First-principles data

## Cu3SiS4 (#121)
r2SCAN results
heat of formation: -0.54 eV atom⁻¹

## Rb3Ca2VMo2O12 (#15)
r2SCAN results
V/N: 18.7 Å^3/atom

## Zn2PI (#33), temperature: 300
Boltzmann equation in the hybrid HSE06 results
average κL at 300 K (HSE06, BTE): 0.64 W m-1 K-1
κL along the lowest-κ direction at 300 K (HSE06, BTE): 0.58 W m-1 K-1
ratio of maximum to minimum directional lattice thermal conductivity at 300 K from the Boltzmann transport equation with HSE06: 1.18
average fractional linewidth Γ/ω at T = 300 K from the HSE06 phonon BTE: 7.86 %
HSE06 BTE fraction of phonon thermal conductivity arising from intermode tunneling at 300 K: 35.88 %

## Cs4Te3SeS2 (#2)
r2SCAN+rVV10 results
calculated minimum direct band gap: 1.31 eV

## stibiocolumbite (NbSbO4)
MPB, on r2SCAN with the gap of HSE06 results
min. pitch of two adjacent waveguides operating at 450 nm: 535 nm

## CaAs2O6 (#162)
r2SCAN, quasi-harmonic to first order results
average linear CTE at 300 K (r2SCAN): 6.0 10⁻⁶/K
r²SCAN mean coefficient of linear thermal expansion (CLTE) between 300 and 1000 K: 7.6 10⁻⁶/K
r2SCAN-calculated mean Grüneisen constant at 300 K: 0.86
αV BT (300 K, r²SCAN): 2.13 MPa/K

## Co2GaAl (Fm-3m)
r2SCAN results
V/N: 11.5 Å^3/atom

## K5NaNi4O8 (#38), temperature: 300
Boltzmann equation in PET-OMat, on a structure that the potential relaxed and DFT didn't results
coherence fraction κC/κL at 300 K (MLIP, BTE): 16.31 %
four-phonon scattering fraction for heat-carrying phonons at 300 K (BTE, MLIP): 11.5 %
thermal-conductivity-weighted median phonon mean free path at 300 K from the BTE with a machine-learning interatomic potential: 7.3 nm
MLIP lattice thermal conductivity in the a direction at 300 K from the phonon BTE: 3.48 W m-1 K-1
lattice thermal conductivity κb at 300 K from BTE calculations with an ML potential: 2.14 W m-1 K-1
MLIP-based BTE lattice thermal conductivity along c at 300 K: 1.40 W m-1 K-1